Calculated properties

- MgMnF4 [Cmmm], +3% uniaxial strain along [010]: LAK largest spin moment on one atom 4.633 μB
- Mn₂BiCl [P6̄m2, No. 187]: HSE06 largest spin moment on one atom 4.459 μB